HSE06 run on missing Si atom close to the Al2O3/Si(001) heterointerface, 0.2 Å into the Si from interface 1, the upper (001) face of Si against Al2O3, at a site bonded to 2 O + 2 Si (remark: one site in one model; this method missed its lab check) finished: isotropic hyperfine coupling constant A_iso of the 29Si nucleus with the most spin density, charge state -1 = -471.9 MHz
HSE06 run on a Si vacancy near the interface of SiO2 on Si0.75Ge0.25(001) strained to Si, 0.9 Å into the Si0.75Ge0.25 from interface 1, at a site bonded to 2 O + 2 Si (remark: one site in one model; the defect moves or rebonds away from this site; this method missed its lab check) finished: isotropic hyperfine coupling constant A_iso of the 29Si nucleus with the most spin density, charge state -1 = -446.7 MHz
HSE06 run on O vacancy near the interface of HfO2 on SiO2 on Si(110), 0.8 Å past interface 1, in the a-SiO2 film covering the top (110) face of Si, site's bonded neighbours: 2 Si (remark: one site in one model; this method missed its lab check) finished: isotropic hyperfine coupling constant A_iso of the 29Si nucleus with the most spin density, charge state +1 = -246.8 MHz
HSE06 run on N vacancy in the vicinity of the a-Si3N4/a-Al2O3 interface, 3.1 Å from interface 2 in a-Si3N4, coordinated by 3 Si (remark: one site in one model; this method missed its lab check) finished: isotropic hyperfine coupling constant A_iso of the 29Si nucleus with the most spin density, charge state 0 = -503.8 MHz
HSE06 run on an O vacancy near the interface of SiO2 on relaxed Si0.25Ge0.75(001), 3.1 Å into the amorphous SiO2 from interface 1, at a site bonded to 2 Si (remark: one site in one model; this method missed its lab check) finished: isotropic hyperfine coupling constant A_iso of the 29Si nucleus with the most spin density, charge state +1 = -1226.8 MHz
HSE06 run on an O vacancy with added H near the interface of orthorhombic Hf0.5Zr0.5O2(100) on amorphous SiO2, 5.7 Å into the amorphous SiO2 from interface 1 (remark: one site in one model; this method missed its lab check) finished: isotropic hyperfine coupling constant A_iso of the 29Si nucleus with the most spin density, charge state 0 = -1205.9 MHz
HSE06 run on interstitial Si near the interface of SiO2 on Si(001) (model 3), 1.0 Å into the amorphous SiO2 from interface 1, bonded to 3 O at charge +2, bonded to 1 H + 3 Si at charge 0 (remark: one site in one model; the defect moves or rebonds away from this site; this method missed its lab check) finished: isotropic hyperfine coupling constant A_iso of the 29Si nucleus with the most spin density, charge state +1 = -534.4 MHz
HSE06 run on Si vacancy near the interface of a ZrO2/SiO2 stack on Si(001), interface 1: upper (001) face of Si next to SiO2, distance into Si: 1.7 Å, site coordination: 4 Si (remark: one site in one model; the defect moves or rebonds away from this site; this method missed its lab check) finished: isotropic hyperfine coupling constant A_iso of the 29Si nucleus with the most spin density, charge state +1 = -271.4 MHz
HSE06 run on Ge vacancy near the interface of coherently strained Si0.5Ge0.5 on a Si(001) substrate, 2.1 Å from interface 1 on the Si0.5Ge0.5 side, site with 4 Si neighbors (remark: one site in one model; this method missed its lab check) finished: isotropic hyperfine coupling constant A_iso of the 29Si nucleus with the most spin density, charge state -1 = -389.5 MHz
HSE06 run on oxygen substituting for carbon with added hydrogen close to the interface of SiO2 with the (0001) and (000-1) faces of 4H-SiC, 4.2 Å from the SiO2/4H-SiC(0001) Si-face interface (interface 1), on the 4H-SiC side (remark: one site in one model; this method missed its lab check) finished: isotropic hyperfine coupling constant A_iso of the 29Si nucleus with the most spin density, charge state +2 = -361.3 MHz
HSE06 run on near-interface V_Si in the pseudomorphic Si/Si0.75Ge0.25(001) heterostructure, 2.1 Å from interface 1 on the Si0.75Ge0.25 side, site with 4 Si neighbors (remark: one site in one model; this method missed its lab check) finished: isotropic hyperfine coupling constant A_iso of the 29Si nucleus with the most spin density, charge state -1 = -355.4 MHz